Simulation summary

| Compound | Space group | Method | Result |
|---|---|---|---|
| C15H12ClN5O | P21 | r²SCAN+rVV10 | hole effective mass along the a axis 2.5 m_e; m_h* along b 40 m_e; m_h* (⊥ ab plane) 47 m_e |
| ScFePd6 | No. 225 | r²SCAN + SOC | magnetic polarization J (spin only) 0.43 T |
| Sr4BiPO | No. 107 | r²SCAN+rVV10 shifted to the HSE06 gap | calculated energy difference ΔE (absorption onset minus band gap) 0.05 eV; lowest photon energy with direct absorption coefficient α_dir ≥ 10 μm⁻¹ 2.39 eV; 589 nm absorption coefficient due to k-conserving transitions 5.5 per μm; ideal solar cell efficiency for a 0.5 μm thick absorber with direct absorption only 27.2 % |
| TiAu2 | No. 139 | r²SCAN | DOS at E_F 0.41 per eV per atom |